[vdW-DF3-opt2] In-Ga-Bi compound InGa4Bi (P6/mmm), (11-20)-oriented surface, 7.1 Å thick layer: work function = 4.21 eV
[r²SCAN+D3(BJ)] In2Sb4Te9 (Cm), 2D sheet, 2L (remark: doubtful): mean electron effective mass = 0.37 m_e